Simulation summary

| Formula | Space group | System | Method | Remark | Result |
|---|---|---|---|---|---|
| HfO8Ti2W | C2, No. 5 | neutral Hf self-interstitial, calculated in a cell of 36 atoms | HSE06 | doubtful: the cells may be in different spin or electronic states, so their differences needn't come from the stated change | near-Fermi-level density of states (DOS, window half-width ≈ 0.4 eV) 0.064 states/eV per atom; DOS spin polarization near E_F 85.19 %; maximum site-projected spin moment 0.681 μB |
| Mg2Mo3O8 | P63mc, No. 186 | substitutional Sc impurity at the Mo site, 1-in-6 replacement | PBEsol | doubtful: this method may have relaxed the cell to another structure than the given one | energy of substitution -2.89 eV |
| SiTe3Y | P-31m, No. 162 | free-standing 2D crystal, 3-layer slab | LDA+SOC | - | ionization potential (IP) 5.55 eV |
| Pt2Sc3 | - | (10-10)-cut slab, thickness ≈ 12 Å, Pd substituted for the outermost Pt | HSE06 | - | calculated E_gap 0.00 eV |